Relaxed structures from a DFT study of interstitial Au in Bi3SbTe6 (R-3m)

They can include metastable forms and reference structures, such as a clean host or a free molecule. Learned potentials proposed many of the starting structures, and made any amorphous part.

A periodic cell (AuBi18Sb6Te36, charge +3), relaxed in r2SCAN+rVV10 with forces of up to 0.11 eV/Å left:
61
Lattice="-4.3691 -2.5225 -10.4233 8.7383 5.045 -10.4233 0 -15.1351 0" pbc="T T T"
Bi 4.42 -0.054 -18.835
Sb 4.341 -7.53 -18.741
Te 2.066 1.192 -17.176
Te 4.349 -10.016 -17.061
Te 2.23 -6.294 -17.071
Te 4.365 -2.516 -17.037
Te 4.381 -12.604 -14.243
Te 2.244 -8.803 -14.229
Te 6.503 -8.774 -14.211
Te 4.344 -5.079 -14.201
Te 0 -5.045 -14.235
Te 6.601 -1.218 -14.231
Te -0.007 -12.699 -14.072
Te 2.107 -1.223 -14.077
Bi 2.236 -11.324 -12.463
Bi 0.021 -7.575 -12.513
Sb 4.354 -7.524 -12.526
Bi 6.562 -3.761 -12.516
Bi 4.415 0.033 -12.464
Bi 6.577 3.798 -12.52
Bi -2.225 -11.347 -12.412
Bi -2.161 -3.855 -12.439
Bi 2.17 -3.82 -12.416
Sb -0.005 -0.005 -12.22
Te -2.218 -13.884 -10.4
Te 0.005 -10.099 -10.424
Te 4.396 -10.063 -10.447
Te -2.17 -6.334 -10.425
Te 2.185 -6.306 -10.425
Te 6.541 -6.278 -10.424
Te -0.025 -2.547 -10.402
Te 4.365 -2.512 -10.425
Te 2.186 1.262 -10.424
Te 6.589 1.272 -10.449
Sb 4.376 -12.607 -8.625
Bi -0.045 -12.645 -8.387
Bi 2.201 -8.792 -8.435
Bi 6.531 -8.757 -8.41
Bi 2.135 -1.287 -8.387
Bi 6.595 -1.264 -8.438
Bi -2.193 -8.851 -8.334
Sb 0.017 -5.089 -8.322
Bi 4.349 -5.037 -8.337
Bi -2.206 -1.275 -8.33
Te 2.262 -11.388 -6.772
Te 4.379 0.089 -6.776
Te -2.231 -11.392 -6.618
Te 4.37 -7.566 -6.615
Te 0.027 -7.533 -6.649
Te -2.132 -3.837 -6.638
Te 2.127 -3.808 -6.62
Te -0.011 -0.008 -6.607
Au 4.369 2.524 -5.214
Te 0.005 -10.096 -3.812
Te 2.14 -6.316 -3.777
Te 0.022 -2.595 -3.788
Te 2.307 1.333 -3.672
Sb 0.029 -5.081 -2.106
Bi -0.048 -12.558 -2.014
Te 0.001 -7.566 -0.001
Te 0.001 0.001 -0.002

A periodic cell (AuBi18Sb6Te36, charge +1), relaxed in r2SCAN+rVV10:
61
Lattice="-4.3691 -2.5225 -10.4233 8.7383 5.045 -10.4233 0 -15.1351 0" pbc="T T T"
Sb 4.349 -7.566 -18.78
Bi 4.41 -0.048 -18.845
Te 2.148 1.239 -17.189
Te 4.363 -10.027 -17.08
Te 2.246 -6.327 -17.097
Te 4.365 -2.524 -17.032
Te 4.371 2.524 -14.251
Te 2.237 -8.806 -14.201
Te 6.505 -8.789 -14.192
Te 4.362 -5.107 -14.176
Te 0.008 -5.049 -14.239
Te 6.597 -1.226 -14.203
Te -0.035 -12.682 -14.121
Te 2.11 -1.254 -14.124
Bi 2.222 -11.344 -12.467
Bi 0.025 -7.562 -12.494
Sb 4.38 -7.546 -12.488
Bi 6.575 -3.765 -12.495
Bi 4.392 0.029 -12.468
Bi 6.564 3.791 -12.503
Bi -2.221 -11.335 -12.425
Bi -2.162 -3.842 -12.431
Bi 2.183 -3.822 -12.428
Sb -0.028 -0.017 -12.287
Te -2.188 -13.877 -10.411
Te 0.001 -10.093 -10.425
Te 4.375 -10.085 -10.437
Te -2.167 -6.337 -10.425
Te 2.186 -6.306 -10.425
Te 6.539 -6.275 -10.423
Te -0.004 -2.526 -10.412
Te 4.369 -2.518 -10.425
Te 2.185 1.262 -10.425
Te 6.558 1.265 -10.438
Sb 4.398 -12.594 -8.56
Bi -0.023 -12.641 -8.382
Bi -2.206 -8.846 -8.355
Bi 2.187 -8.789 -8.423
Bi 6.533 -8.769 -8.42
Sb -0.009 -5.066 -8.359
Bi 4.346 -5.05 -8.357
Bi 2.149 -1.268 -8.383
Bi 6.59 -1.276 -8.424
Bi -2.193 -1.268 -8.347
Te 2.258 -11.356 -6.725
Te 0.008 -7.505 -6.673
Te -2.133 -3.822 -6.658
Te 4.404 0.072 -6.727
Te -2.227 -11.384 -6.646
Te 4.363 -7.563 -6.612
Te 2.135 -3.805 -6.648
Te 0 -0.001 -6.599
Au 4.371 -12.609 -5.217
Te 0.004 -10.088 -3.817
Te 2.124 -6.285 -3.751
Te 0.009 -2.585 -3.768
Te 2.223 1.284 -3.659
Sb 0.022 -5.046 -2.067
Bi -0.039 -12.566 -2.004
Te 0 -7.567 -0.001
Te 0.002 0 -0.002

A periodic cell (AuBi18Sb6Te36, charge -1), relaxed in r2SCAN+rVV10:
61
Lattice="-4.3691 -2.5225 -10.4233 8.7383 5.045 -10.4233 0 -15.1351 0" pbc="T T T"
Sb 4.32 -7.574 -18.777
Bi 4.405 -0.038 -18.832
Te 2.138 1.235 -17.203
Te 4.358 -10.02 -17.071
Te 2.217 -6.331 -17.028
Te 4.334 -2.543 -16.989
Te 4.372 -12.608 -14.261
Te 0.04 -5.019 -14.284
Te 2.257 -8.795 -14.222
Te 6.498 -8.784 -14.203
Te 4.379 -5.085 -14.239
Te 6.621 -1.217 -14.22
Te -0.046 -12.721 -14.085
Te 2.066 -1.248 -14.087
Bi 2.192 -11.339 -12.473
Bi 0.031 -7.532 -12.538
Sb 4.399 -7.529 -12.495
Bi 6.601 -3.775 -12.535
Bi 4.382 0.001 -12.476
Bi 6.547 3.78 -12.484
Bi -2.195 -11.287 -12.418
Bi -2.169 -3.832 -12.444
Bi 2.236 -3.825 -12.419
Sb -0.047 -0.027 -12.234
Te 4.377 -10.048 -10.478
Te 6.591 1.247 -10.478
Te -2.222 -13.859 -10.371
Te 0 -10.088 -10.425
Te -2.161 -6.343 -10.424
Te 2.185 -6.305 -10.425
Te 6.532 -6.268 -10.425
Te -0.007 -2.564 -10.371
Te 4.371 -2.524 -10.424
Te 2.185 1.262 -10.425
Sb 4.418 2.551 -8.612
Bi -0.013 -12.613 -8.374
Bi 2.134 -8.785 -8.431
Bi 6.539 -8.779 -8.408
Sb -0.029 -5.083 -8.353
Bi -2.175 -1.257 -8.366
Bi 2.178 -1.274 -8.377
Bi 6.567 -1.325 -8.432
Bi -2.23 -8.836 -8.314
Bi 4.34 -5.081 -8.31
Te 2.301 -11.361 -6.764
Te 4.416 0.107 -6.765
Te -2.25 -11.393 -6.628
Te 4.331 -7.593 -6.565
Te -0.009 -7.526 -6.609
Te -2.128 -3.829 -6.645
Te 2.114 -3.817 -6.626
Te 0 -0.002 -6.587
Au 4.371 2.524 -5.219
Te 0.038 -10.067 -3.859
Te 2.153 -6.281 -3.82
Te 0.014 -2.593 -3.779
Te 2.234 1.29 -3.647
Sb 0.051 -5.037 -2.071
Bi -0.035 -12.575 -2.019
Te 0.001 -7.567 -0.001
Te 0.001 0.001 -0.001

A periodic cell (AuBi18Sb6Te36, charge +2, atomic moments summing to 0.6 μB), relaxed in r2SCAN+rVV10:
61
Lattice="-4.3691 -2.5225 -10.4233 8.7383 5.045 -10.4233 0 -15.1351 0" pbc="T T T"
Sb 4.344 -7.546 -18.758
Bi 4.413 -0.05 -18.838
Te 2.105 1.214 -17.18
Te 4.352 -10.018 -17.066
Te 2.235 -6.308 -17.086
Te 4.366 -2.519 -17.037
Te 4.373 2.526 -14.251
Te 2.238 -8.804 -14.216
Te 6.505 -8.777 -14.208
Te 4.352 -5.09 -14.188
Te 0.002 -5.047 -14.234
Te 6.599 -1.225 -14.217
Te -0.022 -12.689 -14.093
Te 2.109 -1.24 -14.097
Bi 2.23 -11.335 -12.466
Bi 6.573 -11.338 -12.521
Bi 0.024 -7.568 -12.5
Sb 4.367 -7.534 -12.512
Bi 6.569 -3.763 -12.502
Bi 4.404 0.032 -12.466
Bi -2.221 -11.344 -12.413
Bi -2.161 -3.847 -12.436
Bi 2.174 -3.818 -12.417
Sb -0.018 -0.012 -12.252
Te -2.205 -13.883 -10.402
Te 0.004 -10.097 -10.424
Te 4.388 -10.074 -10.445
Te -2.17 -6.332 -10.425
Te 2.185 -6.305 -10.425
Te 6.541 -6.28 -10.424
Te -0.018 -2.537 -10.404
Te 4.367 -2.514 -10.425
Te 2.185 1.262 -10.424
Te 6.576 1.272 -10.447
Sb 4.389 2.535 -8.596
Bi -0.034 -12.644 -8.383
Bi 2.197 -8.793 -8.433
Bi 6.532 -8.765 -8.413
Bi 2.141 -1.277 -8.384
Bi 6.592 -1.267 -8.436
Bi -2.199 -8.849 -8.347
Sb 0.003 -5.078 -8.336
Bi 4.347 -5.044 -8.35
Bi -2.203 -1.273 -8.328
Te 2.261 -11.371 -6.752
Te 4.393 0.078 -6.756
Te 0.019 -7.522 -6.661
Te -2.229 -11.387 -6.631
Te 4.369 -7.564 -6.615
Te -2.134 -3.834 -6.641
Te 2.132 -3.808 -6.633
Te -0.003 -0.003 -6.598
Au 4.37 2.524 -5.214
Te 0.004 -10.092 -3.812
Te 2.136 -6.303 -3.763
Te 0.019 -2.592 -3.783
Te 2.267 1.309 -3.669
Sb 0.027 -5.066 -2.091
Bi -0.042 -12.562 -2.012
Te 0 -7.567 -0.001
Te 0.001 0 -0.002

A periodic cell (AuBi18Sb6Te36, charge +2, atomic moments summing to 0.6 μB), relaxed in r2SCAN+rVV10:
61
Lattice="-4.3691 -2.5225 -10.4233 8.7383 5.045 -10.4233 0 -15.1351 0" pbc="T T T"
Bi 4.377 -0.018 -18.966
Sb 4.347 -7.565 -18.79
Te 2.144 1.211 -17.15
Te 4.369 -10.03 -17.098
Te 2.247 -6.341 -17.068
Te 4.379 -2.536 -17.079
Au 4.377 -0.032 -15.648
Te 0.02 -5.043 -14.264
Te -0.004 -12.694 -14.158
Te 2.255 -8.832 -14.183
Te 6.486 -8.811 -14.2
Te 4.367 -5.119 -14.167
Te 4.362 2.507 -14.194
Te 2.146 -1.211 -14.123
Te 6.595 -1.233 -14.12
Bi -2.195 -11.339 -12.488
Bi 0.026 -7.576 -12.523
Sb 4.389 -7.582 -12.471
Bi -2.15 -3.775 -12.511
Bi 2.187 -3.829 -12.451
Bi 6.581 3.787 -12.458
Sb -0.047 -15.093 -12.391
Bi 2.172 -11.351 -12.423
Bi 6.564 -3.823 -12.427
Bi 4.357 -0.003 -12.312
Te -2.154 -6.317 -10.451
Te -2.188 -13.875 -10.428
Te 2.151 -13.885 -10.4
Te 0.004 -10.098 -10.425
Te 4.373 -10.11 -10.421
Te 2.186 -6.321 -10.418
Te 6.552 -6.315 -10.423
Te -0.002 -2.531 -10.422
Te 4.36 -2.549 -10.401
Te 8.733 -2.519 -10.423
Te 6.552 1.252 -10.425
Sb 0.039 -5.104 -8.45
Bi -2.196 -16.365 -8.395
Bi 2.199 -8.854 -8.359
Bi -2.165 -8.848 -8.435
Bi 6.542 -8.81 -8.417
Bi 6.52 -1.281 -8.393
Sb 4.319 2.486 -8.409
Bi -0.025 -12.621 -8.329
Bi 4.368 -5.094 -8.33
Bi 2.146 -1.285 -8.338
Te -2.251 -11.366 -6.666
Te 0.005 -7.508 -6.691
Te -2.151 -3.852 -6.721
Te 2.112 -3.848 -6.658
Te 4.367 0.054 -6.658
Te 2.246 -11.395 -6.647
Te 4.38 -7.599 -6.599
Te -0.025 -0.018 -6.585
Te 2.25 -13.829 -3.764
Te -0.011 -10.076 -3.822
Te 2.12 -6.277 -3.777
Te -0.002 -2.599 -3.762
Bi -0.005 -12.583 -2.093
Sb 0.046 -5.027 -2.006
Te 0.006 -15.128 -0.023

A periodic cell (AuBi18Sb6Te36, charge +1), relaxed in r2SCAN+rVV10:
61
Lattice="-4.3691 -2.5225 -10.4233 8.7383 5.045 -10.4233 0 -15.1351 0" pbc="T T T"
Bi 4.387 0.002 -18.934
Sb 4.35 -7.561 -18.813
Te 2.148 -13.888 -17.135
Te 4.372 -10.014 -17.104
Te 2.252 -6.329 -17.084
Te 4.381 -2.522 -17.06
Au 4.386 0.03 -15.659
Te 0.018 -5.038 -14.252
Te -0.01 -12.675 -14.167
Te 4.352 -12.601 -14.206
Te 2.242 -8.813 -14.175
Te 6.491 -8.806 -14.194
Te 4.372 -5.119 -14.174
Te 2.117 -1.232 -14.123
Te 6.589 -1.241 -14.138
Bi -2.194 -11.332 -12.487
Bi 0.022 -7.554 -12.502
Sb 4.393 -7.578 -12.469
Bi -2.152 -3.777 -12.498
Bi 6.583 3.79 -12.458
Sb -0.031 -15.097 -12.408
Bi 2.166 -11.338 -12.422
Bi 2.19 -3.824 -12.447
Bi 6.572 -3.817 -12.437
Bi 4.348 0 -12.342
Te -2.193 -13.858 -10.43
Te 2.173 -13.869 -10.402
Te -0.004 -10.089 -10.425
Te 4.371 -10.094 -10.426
Te -2.174 -6.314 -10.449
Te 2.193 -6.322 -10.423
Te 6.555 -6.307 -10.428
Te 0.001 -2.524 -10.428
Te 4.371 -2.529 -10.411
Te 8.734 -2.516 -10.426
Te 6.552 1.261 -10.426
Sb 0.036 -5.094 -8.457
Bi -2.189 -16.352 -8.411
Bi -0.023 -12.626 -8.352
Bi -2.174 -8.843 -8.421
Bi 2.192 -8.849 -8.366
Bi 6.537 -8.794 -8.418
Bi 4.364 -5.076 -8.352
Bi 2.151 -1.272 -8.355
Bi 6.527 -1.267 -8.392
Sb 4.333 2.496 -8.417
Te -2.241 -11.372 -6.677
Te 2.247 -11.39 -6.659
Te 0.008 -7.507 -6.685
Te -2.109 -3.808 -6.734
Te 2.119 -3.834 -6.678
Te 4.371 0.066 -6.665
Te -0.018 -15.142 -6.602
Te 4.37 -7.575 -6.611
Te 2.25 -13.829 -3.756
Te -0.001 -10.082 -3.821
Te 2.116 -6.269 -3.77
Te -0.003 -2.59 -3.766
Bi 0.01 -12.581 -2.078
Sb 0.032 -5.021 -2.012
Te 0.001 -15.124 -0.02

A periodic cell (AuBi18Sb6Te36, charge +1), relaxed in r2SCAN+rVV10 with forces of up to 0.11 eV/Å left:
61
Lattice="-4.3691 -2.5225 -10.4233 8.7383 5.045 -10.4233 0 -15.1351 0" pbc="T T T"
Sb 4.363 -7.478 -18.991
Bi 4.363 -0.023 -18.8
Te 4.377 -9.881 -17.087
Te 2.27 -6.337 -17.119
Te 2.033 1.174 -17.117
Te 4.34 -2.508 -17.008
Au 4.393 2.53 -16.69
Te 0.004 -5.049 -14.265
Te -0.003 -12.662 -14.161
Te 2.224 -8.814 -14.172
Te 6.517 -8.809 -14.203
Te 4.365 -5.106 -14.2
Te 2.142 -1.236 -14.16
Te 6.587 -1.233 -14.173
Te 4.354 -12.618 -13.966
Sb -0.023 -15.145 -12.506
Bi -2.207 -11.349 -12.482
Sb 4.399 -7.576 -12.518
Bi 0.005 -7.541 -12.485
Bi -2.154 -3.783 -12.479
Bi 2.177 -3.804 -12.485
Bi 6.58 -3.791 -12.487
Bi 2.11 -11.303 -12.36
Bi 4.374 -0.087 -12.361
Bi 6.63 3.828 -12.39
Te -2.182 -13.884 -10.423
Te -0.05 -10.067 -10.392
Te 4.383 -10.072 -10.416
Te -2.195 -6.299 -10.436
Te 2.208 -6.331 -10.441
Te 6.555 -6.317 -10.437
Te 4.365 -2.575 -10.393
Te -4.331 -2.499 -10.408
Te -0.005 -2.515 -10.426
Te 8.729 -2.486 -10.44
Te 2.132 1.232 -10.408
Te 6.577 1.267 -10.415
Sb 0.074 -5.092 -8.569
Sb 4.266 2.462 -8.549
Bi 2.177 -8.846 -8.359
Bi 6.532 -8.823 -8.376
Bi 6.534 -1.257 -8.36
Bi -0.043 -12.613 -8.347
Bi -2.22 -8.79 -8.336
Bi 4.386 -5.093 -8.338
Bi 2.163 -1.298 -8.348
Bi -2.147 -1.239 -8.335
Te -2.276 -11.358 -6.69
Te 2.245 -11.403 -6.693
Te 0.012 -7.475 -6.697
Te -2 -3.883 -6.654
Te 2.132 -3.859 -6.693
Te 4.354 0.079 -6.692
Te 4.366 -7.592 -6.585
Te 0.014 0.008 -6.572
Te 2.226 -13.848 -3.786
Te 0.001 -10.086 -3.842
Te 2.127 -6.283 -3.774
Te -0.001 -2.564 -3.778
Bi 0.015 -12.585 -2.057
Sb 0.008 -5.014 -2.093

A periodic cell (AuBi18Sb6Te36, atomic moments summing to 0.6 μB), relaxed in r2SCAN+rVV10:
61
Lattice="-4.3691 -2.5225 -10.4233 8.7383 5.045 -10.4233 0 -15.1351 0" pbc="T T T"
Te 4.376 -12.606 -20.794
Sb 4.378 -7.583 -18.773
Bi 4.393 -0.023 -18.767
Te 2.265 -6.35 -17.061
Te 2.15 1.229 -17.072
Te 4.398 -10.032 -17.048
Te 4.384 -2.543 -16.995
Te 0.039 -12.675 -14.182
Te 2.271 -8.783 -14.175
Te 6.531 -8.787 -14.16
Te -0.01 -5.058 -14.171
Te 4.395 -5.111 -14.18
Te 2.15 -1.225 -14.158
Te 6.645 -1.237 -14.155
Te 4.408 2.533 -14.232
Bi -2.141 -11.352 -12.483
Bi 2.243 -11.331 -12.489
Bi 2.221 -3.781 -12.45
Bi 6.617 -3.796 -12.482
Bi 4.409 0.013 -12.458
Bi 6.552 -11.338 -12.425
Bi 0.063 -7.6 -12.399
Sb 4.421 -7.559 -12.45
Sb 0.047 0.02 -12.409
Bi -2.177 -3.808 -12.297
Te -2.154 -13.883 -10.402
Te 2.218 -13.846 -10.433
Te -4.331 -10.121 -10.4
Te 0.029 -10.091 -10.405
Te 4.388 -10.065 -10.405
Te -2.161 -6.338 -10.374
Te 2.205 -6.299 -10.399
Te 6.579 -6.31 -10.401
Te 0.028 -2.524 -10.404
Te 4.417 -2.534 -10.432
Te 6.583 1.258 -10.403
Bi 2.233 -1.233 -8.506
Bi -0.003 -12.582 -8.414
Sb 4.398 -12.562 -8.427
Sb 0.014 -5.072 -8.39
Bi 4.405 -5.1 -8.39
Bi -2.161 -1.267 -8.353
Bi 6.611 -1.283 -8.381
Bi -2.187 -8.852 -8.323
Bi 2.199 -8.835 -8.324
Bi 6.542 -8.822 -8.317
Te 2.18 -3.789 -6.716
Te 4.406 0.085 -6.726
Te -2.212 -11.398 -6.632
Te 2.264 -11.391 -6.648
Te 4.379 -7.57 -6.554
Te 0.023 -7.512 -6.627
Te -2.094 -3.819 -6.644
Te 0.069 0.016 -6.637
Au 2.23 -1.254 -5.189
Te 0.043 -10.095 -3.821
Te 2.164 -6.273 -3.735
Te 0.021 -2.606 -3.661
Te 2.242 1.267 -3.662
Bi 0.019 -12.561 -1.981
Sb 0.035 -5.093 -1.956

A periodic cell (AuBi18Sb6Te36, atomic moments summing to 0.5 μB), relaxed in r2SCAN+rVV10:
61
Lattice="-4.3691 -2.5225 -10.4233 8.7383 5.045 -10.4233 0 -15.1351 0" pbc="T T T"
Te 4.352 -12.59 -20.818
Te 4.383 -5.065 -20.797
Bi 4.308 -0.003 -18.788
Sb 4.349 -7.519 -18.747
Te 2.114 -13.885 -17.057
Te 4.369 -10.015 -17.052
Te 4.248 -2.558 -17.092
Te 2.251 -6.277 -17.043
Te 6.124 -1.535 -14.432
Te 4.351 -12.575 -14.224
Te 0.01 -4.985 -14.231
Te 0.002 -12.641 -14.149
Te 2.255 -8.749 -14.146
Te 6.463 -8.718 -14.115
Te 4.351 -5.11 -14.117
Te 2.041 -1.176 -14.123
Bi 6.554 -11.271 -12.495
Bi 4.318 0.012 -12.479
Sb -0.006 -15.077 -12.382
Bi -2.149 -11.328 -12.432
Bi 2.204 -11.318 -12.432
Bi 0.067 -7.497 -12.443
Sb 4.36 -7.514 -12.365
Bi 2.163 -3.752 -12.43
Bi 6.558 -3.805 -12.397
Bi -2.103 -3.72 -12.39
Te -2.212 -13.818 -10.364
Te 2.194 -13.834 -10.411
Te 4.371 -10.056 -10.394
Te 0.01 -9.991 -10.413
Te 2.193 -6.238 -10.356
Te 0 -2.474 -10.375
Te 4.312 -2.503 -10.429
Te 6.557 1.296 -10.402
Te 6.544 -6.27 -10.347
Te -2.09 -6.211 -10.289
Bi -2.21 -16.298 -8.391
Sb 4.367 -12.587 -8.393
Bi 0.016 -12.538 -8.393
Sb -0.028 -5.023 -8.356
Bi 6.479 -1.247 -8.441
Bi -2.181 -8.794 -8.306
Bi 2.197 -8.777 -8.336
Bi 6.532 -8.802 -8.325
Bi 4.347 -4.997 -8.279
Bi 2.172 -1.23 -8.305
Te -0.016 -14.994 -6.653
Te 2.258 -11.342 -6.651
Te 4.372 0.118 -6.657
Te -2.217 -11.336 -6.631
Te 0.007 -7.46 -6.61
Te 4.37 -7.518 -6.551
Te -2.141 -3.742 -6.644
Te 2.193 -3.72 -6.541
Au -1.102 -4.453 -4.001
Te 0.063 -2.097 -3.946
Te 0.008 -10.046 -3.762
Te 2.235 -13.792 -3.68
Te 2.153 -6.241 -3.637
Bi 0.001 -12.547 -1.978
Sb 0.181 -5.101 -1.731

A periodic cell (AuBi18Sb6Te36, charge -1), relaxed in r2SCAN+rVV10:
61
Lattice="-4.3691 -2.5225 -10.4233 8.7383 5.045 -10.4233 0 -15.1351 0" pbc="T T T"
Te 4.348 -12.599 -20.772
Te 4.409 -5.115 -20.741
Sb 4.437 -7.595 -18.791
Bi 4.351 -0.042 -18.805
Te 2.357 -6.414 -17.078
Te 4.424 -10.066 -17.013
Te 4.385 -2.525 -16.979
Te 2.173 1.201 -17.031
Te 0.414 -5.263 -14.374
Te 0.062 -12.62 -14.108
Te 2.29 -8.836 -14.101
Te 6.545 -8.835 -14.104
Te 4.442 -5.136 -14.105
Te 6.603 -1.319 -14.084
Te 2.148 -1.246 -14.127
Te 4.357 2.514 -14.148
Sb 0.056 -15.094 -12.385
Bi -2.157 -11.348 -12.405
Bi 2.236 -11.349 -12.373
Bi 0.053 -7.575 -12.407
Sb 4.431 -7.591 -12.375
Bi 2.224 -3.796 -12.414
Bi 6.589 -3.826 -12.369
Bi 4.383 -0.017 -12.405
Bi 6.556 3.751 -12.37
Au -2.153 -3.779 -11.428
Te -2.107 -13.905 -10.39
Te 0.015 -10.085 -10.355
Te -2.165 -6.362 -10.391
Te 2.223 -6.283 -10.389
Te 0.07 -2.5 -10.354
Te 4.403 -2.538 -10.353
Te 6.548 1.212 -10.368
Te 4.397 -10.076 -10.341
Te 6.584 -6.357 -10.346
Te 2.24 1.261 -10.341
Sb 0.022 -5.045 -8.362
Bi 0.006 -12.606 -8.337
Bi 6.616 -8.872 -8.29
Bi -2.175 -8.769 -8.326
Bi 2.227 -8.796 -8.341
Bi 4.41 -5.105 -8.328
Bi -2.149 -1.277 -8.31
Bi 2.175 -1.281 -8.326
Bi 6.586 -1.295 -8.309
Sb 4.377 2.512 -8.342
Te 2.274 -11.307 -6.666
Te -2.156 -3.87 -6.693
Te -2.204 -11.41 -6.628
Te 0.027 -7.478 -6.62
Te 2.163 -3.836 -6.627
Te 4.437 0.077 -6.612
Te 4.379 -7.564 -6.537
Te 0.031 0.004 -6.55
Te 2.32 -13.407 -3.836
Te -0.379 -2.903 -3.786
Te 0.014 -10.076 -3.742
Te 2.135 -6.278 -3.681
Bi 2.185 -1.283 -3.693
Bi 0.051 -12.587 -1.978
Sb -0.005 -5.109 -1.908

A periodic cell (AuBi18Sb6Te36, charge -1), relaxed in r2SCAN+rVV10:
61
Lattice="-4.3691 -2.5225 -10.4233 8.7383 5.045 -10.4233 0 -15.1351 0" pbc="T T T"
Bi 4.418 0.005 -18.968
Sb 4.348 -7.6 -18.775
Te 2.179 1.24 -17.186
Te 4.353 -10.039 -17.072
Te 2.227 -6.339 -17.061
Te 4.413 -2.48 -17.107
Au 4.383 0.012 -15.655
Te 0.016 -5.041 -14.261
Te 0.026 -12.666 -14.2
Te 2.258 -8.801 -14.222
Te 6.514 -8.802 -14.217
Te 4.391 -5.099 -14.208
Te 4.327 2.469 -14.172
Te 2.124 -1.209 -14.105
Te 6.543 -1.228 -14.091
Bi -2.157 -11.346 -12.532
Bi 6.54 -11.343 -12.484
Bi 0.038 -7.551 -12.521
Sb 4.388 -7.535 -12.494
Bi -2.182 -3.795 -12.469
Bi 2.182 -3.809 -12.461
Sb -0.037 -15.119 -12.41
Bi 2.187 -11.278 -12.41
Bi 6.621 -3.817 -12.438
Bi 4.318 -0.005 -12.286
Te -2.145 -6.325 -10.46
Te 2.137 -13.856 -10.387
Te -2.209 -13.844 -10.417
Te 0 -10.091 -10.428
Te 4.376 -10.094 -10.422
Te 2.216 -6.336 -10.446
Te 6.557 -6.306 -10.43
Te 4.361 -2.565 -10.382
Te 0.005 -2.522 -10.428
Te 8.729 -2.517 -10.43
Te 6.555 1.263 -10.423
Sb 0.049 -5.058 -8.453
Bi -2.176 -16.367 -8.404
Sb 4.355 -12.588 -8.409
Bi -2.186 -8.906 -8.442
Bi 6.482 -8.79 -8.421
Bi 6.565 -1.268 -8.373
Bi 2.183 -1.247 -8.382
Bi -0.046 -12.628 -8.333
Bi 2.153 -8.833 -8.32
Bi 4.354 -5.093 -8.342
Te -2.103 -3.829 -6.758
Te -0.026 -7.511 -6.657
Te 2.137 -3.817 -6.677
Te 4.378 0.08 -6.669
Te -0.015 -15.138 -6.591
Te -2.263 -11.381 -6.621
Te 2.215 -11.383 -6.637
Te 4.343 -7.596 -6.546
Te 0.017 -10.062 -3.881
Te 2.142 -6.27 -3.796
Te -0.004 -2.598 -3.757
Te 2.239 1.293 -3.759
Bi 0.019 -12.572 -2.092
Sb 0.01 -5.064 -2.013
Te 0.006 -15.096 -0.044

A periodic cell (AuBi18Sb6Te36, charge +1), relaxed in r2SCAN+rVV10:
61
Lattice="-4.3691 -2.5225 -10.4233 8.7383 5.045 -10.4233 0 -15.1351 0" pbc="T T T"
Te 4.353 -12.579 -20.814
Te 4.374 -5.073 -20.808
Bi 4.297 0.01 -18.788
Sb 4.341 -7.575 -18.709
Te 4.369 -10.009 -17.05
Te 4.277 -2.533 -17.069
Te 2.111 -13.881 -17.046
Te 2.219 -6.293 -17.036
Te 6.192 -1.51 -14.365
Te 0.005 -12.642 -14.167
Te 4.361 -12.571 -14.215
Te 2.262 -8.761 -14.157
Te 0.009 -4.985 -14.218
Te 6.456 -8.717 -14.116
Te 4.35 -5.108 -14.135
Te 2.051 -1.177 -14.13
Bi -2.144 -11.33 -12.456
Bi 6.567 -11.264 -12.479
Bi 0.071 -7.51 -12.455
Bi 4.311 0.016 -12.474
Sb -0.003 -15.066 -12.393
Bi 2.205 -11.315 -12.449
Sb 4.358 -7.526 -12.374
Bi 2.185 -3.755 -12.439
Bi 6.551 -3.835 -12.391
Bi -2.089 -3.69 -12.387
Te -2.218 -13.812 -10.369
Te 2.19 -13.824 -10.401
Te 4.363 -10.062 -10.39
Te 0 -9.997 -10.419
Te 6.54 -6.285 -10.355
Te -2.154 -6.244 -10.383
Te 2.172 -6.241 -10.37
Te 0.01 -2.464 -10.377
Te 4.329 -2.497 -10.417
Te 6.55 1.299 -10.384
Bi -2.19 -16.308 -8.402
Sb 4.35 -12.582 -8.364
Bi -0.001 -12.535 -8.402
Bi 2.193 -8.786 -8.351
Bi 6.493 -1.242 -8.388
Bi -2.187 -8.803 -8.314
Bi 6.511 -8.815 -8.33
Sb 0.035 -4.987 -8.295
Bi 4.359 -5.025 -8.329
Bi 2.171 -1.188 -8.348
Te -0.015 -14.99 -6.662
Te -2.234 -11.342 -6.628
Te 2.24 -11.333 -6.648
Te -0.005 -7.459 -6.624
Te 4.347 -7.525 -6.562
Te 2.132 -3.751 -6.604
Te -2.132 -3.744 -6.634
Te 4.362 0.105 -6.639
Au -1.05 -4.42 -3.95
Te 0.083 -2.066 -3.932
Te 0 -10.048 -3.772
Te 2.247 -13.775 -3.698
Te 2.136 -6.23 -3.644
Bi 0.008 -12.549 -2
Sb 0.193 -5.128 -1.645
